First-principles data

clean Cu(111), S atom (bonded to 2 O, and to Cu of the surface) of intact adsorbed SO2, surface coverage 1.14 nm⁻²
functional: r²SCAN+rVV10
shortest bond length S-O: 1.53 Å
longest bond length S-O: 1.57 Å
bond length S-Cu (to the surface): 2.25 Å
height above the adsorbate-free surface's top heavy atom: 2.1 Å

amorphous Al$_2$O$_3$ with a surface OH density of 7.2 nm⁻², S atom (in CH3O3S; bonded to 3 O and C) of reacted MeSO3H (split into CH3O3S (on Al) and H (on O)), surface coverage 0.90 nm⁻²
functional: r²SCAN+rVV10
remark: one small patch, and a learned potential made the glass; the surface is metastable, as it has a lower form; other products may be lower
shortest bond length S-O: 1.45 Å
longest bond length S-O: 1.49 Å
bond length S-C: 1.76 Å
height above the adsorbate-free surface's top heavy atom: 1.0 Å